EAM (force field) gives Co5Mo3 (P4/mmm) (remark: not the ground state; doubtful: it relaxed to a cell whose proportions differ from the given one's by over 8%) a bulk modulus of 172 GPa.
DFT (PBEsol) predicts that Ba4SbTe2Br (I4/mmm) has a bulk modulus of 29 GPa.
DFT (PBEsol) predicts that LiLu2NbO6 (P21/c, no. 14) has a bulk modulus of 102 GPa.
DFT (r2SCAN) gives SrAg4Ge3 (P4/mmm, no. 123) a bulk modulus of 73 GPa.
EAM (force field) predicts that Ag5Cu3 (P2/m) has a bulk modulus of 121 GPa.
DFT (PBEsol) gives Zr6CuSn (Pm-3, no. 200) a bulk modulus of 111 GPa.
SevenNet-0 (machine-learned potential) gives Ga3Al3N5As (Pmm2, no. 25) (remark: doubtful: it relaxed to a cell whose proportions differ from the given one's by over 8%) a bulk modulus of 154 GPa.
hybrid DFT (HSE06) predicts that La2SiO2 (I4/mmm, no. 139) has a bulk modulus of 59 GPa.